Simulation summary

InScAsCl in #160 was studied in LDA, where its reciprocal of the direction-averaged inverse hole effective mass equals 1.160 m_0.
Within MACE-MPA-0 (machine-learned potential), VMoN₂ in #166 is found to have a Voigt–Reuss–Hill shear modulus of 90.25 GPa, an aggregate Young's modulus Y (VRH) of 241.9 GPa, a C11 of 409.3 GPa, a C12 of 197.8 GPa, a C13 of 188.2 GPa and a C33 of 323.8 GPa.
HfZr₃O₈ in #121 was studied in PBEsol, where its unit-cell edge length a equals 5.060 Å, its length of lattice vector c equals 10.33 Å, its theoretical density equals 7.284 g/cm3, its ⟨d_NN⟩ equals 2.068 Å, its shortest center-to-vertex distance in the Zr coordination polyhedron equals 2.075 Å and its distance from Zr to its farthest first-shell neighbor equals 2.080 Å.
Within PBE, TiIrCoAl in #99 is found to have a density of states N(E) averaged over approximately E_F ± 0.2 eV of 0.616 states/eV per atom.